r2SCAN+rVV10 with HSE06 band edges run on SrCaSi(100)/ZrSiO4(110) heterojunction finished: valence band lineup (SrCaSi measured from ZrSiO4) = 5.41 eV, conduction band lineup (SrCaSi measured from ZrSiO4) = -0.241 eV
r2SCAN+rVV10 with HSE06 band edges run on Sr4As2O(001)/Ge(111) heterojunction finished: valence band lineup (Sr4As2O measured from Ge) = -0.964 eV, conduction band lineup (Sr4As2O measured from Ge) = 0.113 eV
r2SCAN+rVV10 with HSE06 band edges run on CdF2(110)/CuGaSe2(110) heterojunction finished: valence band lineup (CdF2 measured from CuGaSe2) = -4.06 eV, conduction band lineup (CdF2 measured from CuGaSe2) = -0.202 eV
r2SCAN+rVV10 with HSE06 band edges run on AgAlO2(11-20)/monoclinic BiVO4(110) heterojunction finished: valence band lineup (AgAlO2 measured from BiVO4) = 0.625 eV, conduction band lineup (AgAlO2 measured from BiVO4) = 0.363 eV